With r²SCAN+rVV10, we obtain for tetragonal (P42/nmc) HfO2:N,H with anion-site concentrations of 3.12% N and 3.12% H (Hf32O60N2H2 periodic cell, no epitaxial constraint, relaxed lattice) a mean Born effective charge of Hf of 5.25 e, a mean Born effective charge of O of -2.66 e, a mean Born effective charge of H of -0.94 e and a mean Born effective charge of N of -3.32 e.